- ordered In₀.₂₅Al₀.₇₅As (P4̄3m), Nᵢ defect, ordered alloy: r²SCAN (remark: this charge state isn't settled) closest nitrogen–aluminum distance, charge state +1 1.78 angstrom